Calculated properties

| compound | space group | system | observed | functional | result |
|---|---|---|---|---|---|
| trilead tetraoxide (Pb3O4) | Pbam | selenium atom occupying a lead lattice site (site 1 of 2), substituted fraction x = 1/12 | - | DFT-PBEsol | energy of substitution 1.08 eV |
| BaCu2Si | Pmmn | (100) surface, 8.3 Å film | - | DFT-r2SCAN | surface energy 0.87 J/m2 |
| alpha-dirubidium telluride(010) surface | Pnma | 5.5-Å-thick slab | Rb2Te (phase not stated): electron affinity 0.5 eV | optB88-vdW | CBM depth below vacuum 1.52 eV |
| NaTl2CrCl6(10-10) surface | P-3m1 | 11.9-Å-thick slab | - | DFT-PBEsol | CBM depth below vacuum 4.06 eV |